Calculated properties

second transition state for Hf–O bond cleavage in Hf(OH)3-OHf(OH)3 (HfO2 cluster model) by HF in aqueous solution, 3 further explicit waters, etchant at 1 mol/L, a path on which the metal first binds the new group; at this point: Hf-O breaks and H transfer
functional: B3LYP-D4/C-PCM
hafnium–oxygen separation along the bond to the leaving group: 3.067 Å
imaginary frequency magnitude: 74 1/cm

RhAl [Pm-3m], free-standing 3.01 nm thick (111) film, 35 atomic layers, both faces Al-terminated, 300 K, current along [10-1]
functional: PBEsol on rescaled r²SCAN geometries
remark: not checked against measurements
ballistic conductance per unit width at E − E_F = -0.2 eV: 15.3 G₀/nm
ballistic conductance per unit width at E − E_F = -0.1 eV: 16.0 G₀/nm
ballistic conductance per unit width at E − E_F = +0.1 eV: 14.8 G₀/nm
ballistic conductance per unit width at E − E_F = +0.2 eV: 16.0 G₀/nm

reaction Ru(PF3)* → Ru* + PF3* on Ru(0001) precovered with 5.9 CO per nm², surface cell area 1.02 nm²
functional: rev-vdW-DF2
remark: this method missed its lab check on clean surfaces' barriers
activation energy (E_a) relative to the adsorbed reactant state: 0.31 eV
activation energy of the reverse reaction from the separately adsorbed products: 0.36 eV

vacancy of Se beside a vacancy of Se in free-standing monolayer PdSe2 (pentagonal)
functional: rev-vdW-DF2
remark: not checked against measurements
association energy for neutral pair from neutral constituents (energy released on pairing): -0.20 eV

amorphous Al2O3 between W(110) electrodes with 6.2 more O per nm², W atom (bonded to 2 O at 1.97 to 2.36 Å and 8 W at 2.71 to 3.27 Å; in the electrode's outer plane) in a stack
functional: r²SCAN ΔSCF
remark: atoms' shifts narrowly missed their lab check; one small model of the interface; the stack has a lower, rebuilt form
XPS binding energy of W 4f7/2 with respect to the Fermi level, calibrated to a single experimental line: 31.57 eV
relative W 4f binding energy (mean line inside the electrode set to zero): 0.46 eV

reaction Ir(MeCp)(chd)* → Ir(chd)* + (MeCp)* on Ir(211), chd: 1,3-cyclohexadiene
functional: harmonic transition-state theory on RPBE//rev-vdW-DF2
200 °C forward rate constant, log10(k/s⁻¹): 5.1
300 °C forward rate constant, log10(k/s⁻¹): 6.5
400 °C forward rate constant, log10(k/s⁻¹): 7.4
log₁₀(k_−1/s⁻¹), reverse step, per site with θ = 1 for each reacting adsorbate, T = 300 °C: -7.3
log10 of the reactive sticking coefficient at 300 °C: 0.0

4-atom platinum cluster on the bare (0001) face of β-Si3N4, lowest-energy structure found, unreacted with the surface
functional: r²SCAN+rVV10
remark: this method missed its lab check; the surface is metastable, as it has a lower form
energy per atom to break the cluster up completely into isolated adatoms on the surface: 0.10 eV
energy required to detach a single atom from the cluster onto the bare surface as an isolated adatom: -0.45 eV
ΔE per atom relative to bulk metal: 0.42 eV
E_b/n relative to isolated gas-phase atoms (positive = bound): 5.69 eV
splitting energy into 2-atom + 2-atom adsorbed clusters: -0.48 eV

amorphous Al2O3 with 7.2 OH per nm², reaction O-H* + Ru(EtCp)2 → O-Ru(EtCp)* + EtCpH (Ru(EtCp)2 = bis(ethylcyclopentadienyl)ruthenium) at a full inhibitor layer of butylphosphonic acid (bound by BuPO3H2 + OH* → PC4H10O3* + H2O; 5.4 per nm²), 1.11 nm² cell
functional: ωB97M-V//r²SCAN+rVV10
remark: not checked against measurements; from a constrained structure, not a true saddle; one patch of a glass that a learned potential made; the reference layer relaxed to a lower form; the slab has a lower form
transition-state energy relative to the separated reactants: 11.41 eV
reaction barrier from the adsorbed state: 12.27 eV
inhibitor-induced shift in transition-state energy (inhibited minus uninhibited surface, each at its best site): 10.39 eV

Si–Ge bond cleavage in Si(GeH3)2F-GeH3 (a cluster model of SiGe) by OH⁻ in aqueous solution, 3 extra explicit H2O, [etchant] = 1 M, associative pathway
functional: r²SCAN-D4/SMD//B3LYP-D4
remark: this method missed its lab check; no saddle was found, so a constrained structure stands in for it
ΔG of TS2 vs. separated reactants (Si–Ge cleavage, 25 °C): -5.4 kJ mol⁻¹

an O vacancy near the interface of amorphous Al2O3 on amorphous In3GaZn2O8, 2.2 Å into the amorphous Al2O3 from interface 1, total charge +2, reaction: H in the O vacancy + H on a nearby anion → the vacancy + H2
functional: HISS
remark: one path at one site in one model; the reactants have a lower arrangement; not checked against measurements
forward energy barrier: 1.00 eV
energy of the final state relative to the initial state: 0.75 eV

α-cristobalite SiO2(101) slab with single (Q3) silanols at a coverage of 4.9 nm⁻², Hf atom (in a molecule with no bond to the surface; bonded to 4 N) of intact adsorbed Hf(NEt2)4, surface coverage 0.61 nm⁻²
functional: r²SCAN ΔSCF on r²SCAN+rVV10 geometries
remark: not checked against measurements; at best metastable, as a reacted form is lower; less sure for a transition metal in a compound
core-level Hf 4f7/2 binding-energy shift (relative to Hf bonded to 4 N in gaseous Hf(NEt2)4): 0.60 eV
initial-state part of the Hf 4f7/2 shift (relative to Hf bonded to 4 N in gaseous Hf(NEt2)4): 1.13 eV
final-state (screening) part of the Hf 4f7/2 shift (relative to Hf bonded to 4 N in gaseous Hf(NEt2)4): -0.53 eV

the aqueous equilibrium C6H9NO6 ⇌ C6H8NO6⁻ + H⁺, ligand, in any protonation state: nitrilotriacetate
functional: ωB97M-V/SMD//B3LYP-D4 with 12 explicit outer waters
remark: the method's mean absolute error on like measurements is 1.1 log units; a structure keeps a stray imaginary mode
pKa value at 25 °C: 1.2
standard reaction free energy ΔG° at 25 °C: 6.6 kJ mol⁻¹

gas-phase reaction AsCl2(hmds) → AsCl2 + hmds, hmds: bis(trimethylsilyl)amido
functional: r²SCAN-D4//PBE0-D3(BJ)
remark: not checked against measurements
reaction enthalpy for bond cleavage at 298 K: 286.8 kJ mol⁻¹

N2 adsorbed on Mo(110) precovered with 10.7 F per nm², 1.12 nm² cell
functional: rev-vdW-DF2
remark: the layer rearranges into a higher form than its reference, and a lower one may exist; the layer has a lower arrangement that the search missed
q_ads (Bader): -1.37 e
ΔΦ_ads: 0.43 eV
highest harmonic vibrational frequency of the adsorbate: 1076 1/cm

bilayer of H-MoSTe (Te-Mo-S from the bottom) on WSe2 midway between AbA BaB and AbA CbC stacking, stacking listed bottom to top, anions in uppercase, layers strained to a common in-plane lattice constant
functional: optB86b-vdW
remark: not checked against measurements; sensitive to the choice of valence shells
E − E(AbA BaB): 32.32 meV per unit cell
interlayer separation measured between the facing planes of atoms: 3.530 Å

one Cu atom on free-standing intact monolayer h-BN under 6% biaxial tension, as adsorbed
functional: r²SCAN+rVV10
net Bader charge of Cu: 0.02 e
Hirshfeld moment on Cu: 0.82 μ_B
net spin moment: 1 μ_B
r_min(Cu–N): 2.04 Å